Simulation summary

crystal  symmetry  theory  remark  formation energy [eV atom⁻¹]
Cu2AlGaTe4  No. 82  r²SCAN-L  -  -0.4
ordered Cs0.25Li0.75Cl  No. 65  MACE-MPA-0 (machine-learned potential)  -  -1.8
TiAs2O6ClF  No. 143  BEEF-vdW  -  -1.7
MgCo3Al2  No. 123  LDA  -  -0.3
CdZnGaAl2  No. 107  r²SCAN-L  doubtful: it includes the strain energy of another functional's geometry  0.1
Co3IrGeSi3  No. 146  HSE06  -  -0.3
BaZn2Ni  R-3m  LDA  -  -0.2
Sn4Ge3PbSi2  No. 160  PET-OMAD-S (machine-learned potential)  -  0.2
Cs2CdZnP2  No. 187  PET-OMat-S (machine-learned potential)  -  -0.3
CaZnGeH  P4/nmm  BEEF-vdW  doubtful: it relaxed to a cell whose proportions differ from the given one's by over 8%  -0.4
TiNb3Co4Ni2Al2  No. 8  PBEsol  -  -0.3
TaTiSi  I4/mmm  mBEEF  -  -0.5